Simulation summary

Crystal, Symmetry, System, Theory, Remark, Isotropic hyperfine constant a(²⁵Mg) [MHz], Anisotropic ²⁵Mg hyperfine coupling constant b (A∥ = a + 2b) [MHz]
aluminum nitride, -, "gallium–magnesium complex (Ga(Al)–Mg(Al)), charge 0, spin 1/2, about Cs symmetry, nucleus: Mg with 4 N at 1.99 to 2.24 Å, part of the defect, 2.24 Å from the atom with the most spin", PBEsol on HSE06 geometries, the isotropic part lacks core polarization, 3.63, -1.10
θ-Al2O3, C2/m, "Mg on Al's site next to Mg on Al's site, charge 0, spin 1, on the Al site with 6 O at a mean 1.93 Å and the Al site with 6 O at a mean 1.93 Å, about Ci symmetry, nucleus: Mg with 6 O at 1.96 to 2.13 Å, part of the defect, 2.13 Å from the atom with the most spin, mean of 2 alike", HSE, the isotropic part lacks core polarization, 0.97, -0.16
magnesium oxide, -, "nitrogen–vacancy complex (N(O)–Vac(Mg)), charge 0, spin 1/2, about Cs symmetry, nucleus: Mg with 5 O at 2.03 to 2.16 Å and 1 N at 2.21 Å, 2.21 Å from the atom with the most spin, mean of 2 alike", r2SCAN on HSE06 geometries, this charge is never the stable one; the isotropic part lacks core polarization, 2.90, -0.12
HZO, No. 7, "magnesium–tungsten complex (Mg(Hf)–W(Hf)), polar orthorhombic phase, Hf and Zr in alternate (001) planes, charge -1, spin 1/2, about C1 symmetry, nucleus: Mg with 6 O at 2.07 to 2.26 Å, part of the defect, 3.64 Å from the atom with the most spin", HSE, the isotropic part lacks core polarization, 0.01, -0.10
4H-SiC, P63mc, "Mg on Si's site next to Sc on Si's site, 4H polytype, charge +1, spin 2, on the hexagonal site of Si and the quasi-cubic site of Si, about Cs symmetry, nucleus: Mg with 4 C at 2.09 to 2.15 Å, part of the defect, 5.08 Å from the atom with the most spin", HSE, the ground state is unsure; the isotropic part lacks core polarization, 7.60, 0.28
BN, F-43m, "Mg on B's site next to Mg on B's site, charge 0, spin 1, about C2v symmetry, nucleus: Mg with 4 N at 1.81 to 1.86 Å, part of the defect, 1.86 Å from the atom with the most spin, mean of 2 alike", HSE, probably depends on the cell's size; the isotropic part lacks core polarization, 5.35, -0.70
ferroelectric orthorhombic hafnium oxide, -, "lanthanum–magnesium complex (La(Hf)–Mg(Hf)), charge 0, spin 1/2, about C1 symmetry, nucleus: Mg with 7 O at 2.00 to 2.46 Å, part of the defect, 2.46 Å from the atom with the most spin", PBEsol on HSE06 geometries, the electron may be partly the host's own; the isotropic part lacks core polarization, 0.73, -0.18
beta-gallium oxide, No. 12, "magnesium–sulfur complex (Mg(Ga)–S(O)), charge 0, spin 1/2, on the O site with 3 Ga at a mean 1.91 Å and the Ga site with 6 O at a mean 2.00 Å, about C1 symmetry, nucleus: Mg with 5 O at 1.97 to 2.14 Å and 1 S at 2.55 Å, part of the defect, 2.55 Å from the atom with the most spin", DD-PBE0 on HSE06 geometries, this charge is never the stable one; the isotropic part lacks core polarization, -1.77, -0.92